Computed values

At the sX-LDA level, CdIn2SiO6 in R-3 shows a computed smallest direct gap of 2.910 eV.

According to HSE, CaLa2Zn in P4/mmm (-0.8% biaxial strain in the (100) plane) has a lowest optical phonon at the zone centre (negative if imaginary) of 78.69 cm⁻¹.

At the r²SCAN level, Cd4S2SeTe in P-4m2 (remark: without LO-TO splitting) shows a highest zone-center phonon of 268 cm⁻¹.

At the PBE0-1/3 level, cubic F6NiZr in Fm-3m, #225 (+0.75% (001) biaxial strain) shows a volume of 16.2 Å³ per atom.

According to r²SCAN, trigonal Cd2MgSe3 in P-3m1, #164 (at the lattice parameters of MgCd2S3) has a computed band gap of 0.70 eV.

At the MS-B86bl level, tetragonal Ga2InZr in P4/mmm, #123 (remark: doubtful) shows a mean Fermi velocity of 6.569 10⁵ m/s.

At the LDA (VWN) level, BaMgCu2P2 in P-3m1 shows a density of states within about 0.2 eV of the Fermi level of 0.121 states/eV per atom.

At the OFR2 level, tetragonal AsPd5Zr in P4/mmm, #123 shows a computed band gap of 0.00 eV.

According to HSE, tetragonal AgCa8Cd3 in P422, #89 has a computed band gap of 0.00 eV.

According to r2SCAN+SOC, orthorhombic C3NNb4 in Fmm2, #42 has a formation energy of -0.54 eV per atom.

At the GW (G₀W₀@r2SCAN) level, monoclinic Ag2Pb2S3 in C2/m, #12 shows a computed smallest direct gap of 1.591 eV.

At the OFR2 level, orthorhombic HfN4Ti2Zr in Pmm2, #25 shows a density of states within about 0.2 eV of the Fermi level of 0.288 states/eV per atom.